LaSb<sub>5</sub>O<sub>12</sub> (space group R-3m, No. 166)
functional: r2SCAN meta-GGA
hydrostatic pressure coefficient of the energy gap: 38.6 meV/GPa
theoretical band gap volume deformation potential: -3.50 eV
theoretical logarithmic volume derivative of the minimum direct bandgap: -4.37 eV
hydrostatic bulk modulus: 90.6 GPa

Ba<sub>3</sub>Ga<sub>2</sub>As<sub>4</sub> (space group C2/c, No. 15)
functional: r2SCAN+rVV10
hydrostatic pressure coefficient of the energy gap: -2.8 meV/GPa
theoretical band gap volume deformation potential: 0.12 eV
hydrostatic bulk modulus: 42.2 GPa

Y<sub>2</sub>CrSbO<sub>7</sub> (space group Imma, No. 74)
functional: r2SCAN+U
hydrostatic pressure coefficient of the energy gap: 15.0 meV/GPa
theoretical band gap volume deformation potential: -2.89 eV
theoretical logarithmic volume derivative of the minimum direct bandgap: -3.14 eV
logarithmic volume derivative of the magnetic moment: 0.16
hydrostatic bulk modulus: 193 GPa

Cu<sub>2</sub>CdSnSeS<sub>3</sub> (space group Cm, No. 8)
functional: r2SCAN meta-GGA
hydrostatic pressure coefficient of the energy gap: 37.9 meV/GPa
theoretical band gap volume deformation potential: -2.61 eV
theoretical logarithmic volume derivative of the minimum direct bandgap: -2.61 eV
hydrostatic bulk modulus: 68.7 GPa